First-principles data

With optB88-vdW, we obtain for W2IrRu (Cmmm) an electronic DOS in a window of about ±0.2 eV centered on the Fermi energy of 0.784 states/eV per atom.